First-principles data

Sc3Ge6SbTe12 (space group C2/m); r²SCAN+rVV10; ρ_calc: 5.77 g/cc; energy of cohesion: 3.68 eV per atom
MgHfTi2 (space group No. 164); r2SCAN; ρ_calc: 6.28 g/cc; formation energy with respect to competing phases: 82 meV per atom; energy of cohesion: 4.29 eV per atom; density of states at the Fermi level: 0.77 per eV per atom
Ti4C3Sb (space group No. 194); r2SCAN; ρ_calc: 5.83 g/cc; energy of cohesion: 6.40 eV per atom; density of states at the Fermi level: 0.27 per eV per atom
Zr2RhPt7 (space group No. 65); r2SCAN; ρ_calc: 17.20 g/cc; formation energy with respect to competing phases: 33 meV per atom; energy of cohesion: 6.51 eV per atom; density of states at the Fermi level: 0.80 per eV per atom